DFT results

Si: silicon with 2 C, 1 N and 1 H added, and 1 Si removed, structure f2e098 by DFT (r2SCAN) -> E_rel (start = 0) -4.44 eV